Crystal, Method, Work of separation [J/m²], Shortest distance across [Å], Interface dipole [eV]
tetragonal CdSnP2 (110) grown on cubic NdPdBi (110), r2SCAN+rVV10, 1.31, 2.39, 1.13